{"compound": "SSe₃W₂", "system": "2D form", "method": "HSE06@PBE", "computed band gap [eV]": 2.1}